Simulation summary

## NaAgTe (space group F-43m)
r2SCAN results
effective mass of electrons: 0.11 mₑ

## Hg4SSe2Te (space group Cmmm), in the Eu4SSe2Te lattice
PBEsol results
mean nearest-neighbour distance: 2.960 Å
mean distance between the mercury site and the 6 closest atoms: 3.009 Å

## dinickel germanide (Ni2Ge) (space group P63/mmc), biaxially strained by -1% in the (11-20) plane
r2SCAN results
minimum optical phonon frequency ω_min at the Γ point (imaginary modes negative): 92.24 cm⁻¹

## zinc silicon nitride (ZnSiN2) (space group I-42d), at 4.5 GPa
r2SCAN results
average volume per atom: 10 A^3/atom

## In4P3N (space group Cm)
r2SCAN+D4 results
calculated VBM–CBM gap: 0.0 eV

## AuAl (space group P6/mmm)
MACE-MPA-0 (machine-learned potential) results
minimum optical phonon frequency ω_min at the Γ point (imaginary modes negative): -64.76 cm⁻¹

## α-KrF2 (space group I4/mmm), at 8 GPa
HSE06+D3 results
ΔV/V0: -27.27 %

## Ta3MoZn2C2 (space group P3m1)
MACE-MPA-0 (machine-learned potential) results
bulk modulus B0: 184 GPa

## Cs2SnSe3 (space group Cmcm)
TASK results
calculated minimum direct energy gap: 1.440 eV

## NbFe5 (space group F-43m), at 6 GPa
optB86b-vdW results
electronic density of states near the Fermi level (within about 0.2 eV): 1.207 states/eV per atom
spin polarization ratio near the Fermi energy: -41.24 %
largest atomic spin magnetic moment: 2.595 μB

## Mg2Hf4CN (space group P-3m1)
rev-vdW-DF2 results
ΔHf: -0.8 eV per atom

## NbV5 (space group Cmmm)
HSE06 results
calculated VBM–CBM gap: 0.0 eV

## SrZnCl4 (space group I41/a)
r2SCAN+D3(BJ)-ATM results
average volume per atom: 25 A^3/atom

## CaNi2Ga (space group P63/mmc)
PET-OMat-S (machine-learned potential) results
minimum optical phonon frequency ω_min at the Γ point (imaginary modes negative): 42.67 cm⁻¹

## SrCaHgGe (space group I-4m2)
MS-B86bl results
alloy formation enthalpy from the Fm-3m parent compounds Sr2HgGe and Ca2HgGe: 12.77 meV/atom

## CdZn7Se2Te6 (space group Pmm2)
HSEsol results
calculated minimum direct energy gap: 1.773 eV

## MoRh3Al2 (space group P4/mmm)
HSE12s results
electronic density of states near the Fermi level (within about 0.2 eV): 0.204 states/eV per atom

## Pb2SnSTe2 (space group P3m1)
TPSSh results
calculated VBM–CBM gap: 0.7 eV

## ZrW2S2Se4 (space group P-3m1)
HISS results
calculated VBM–CBM gap: 0.0 eV

## MoPt (space group Pmma), +2.4% shear, axes [010] and [001]
PBEsol+SOC results
electronic density of states near the Fermi level (within about 0.2 eV): 0.771 states/eV per atom
Fermi velocity averaged over the Fermi surface: 3.463 10⁵ m/s

## Lu2OSeF2 (space group R-3m), in the La2OSeF2 lattice
HSE06 results
remark: without LO-TO splitting
highest Γ-point phonon frequency: 532 cm⁻¹

## Ba2TiPtO6 (space group Fm-3m)
PBEsol results
remark: without LO-TO splitting
highest Γ-point phonon frequency: 748 cm⁻¹

## LaSc3 (space group P-6m2)
LDA results
remark: doubtful: it includes the strain energy of another functional's geometry
ΔHf: 0.1 eV per atom

## W4Nb3 (space group I4/mmm)
PBEsol results
elastic constant C33: 431.9 GPa
elastic constant C44: 88.16 GPa
νH: 0.324
isotropic aggregate VP: 5.204 km/s
S-wave velocity of the polycrystalline material: 2.656 km/s
θD from elastic constants: 349.0 K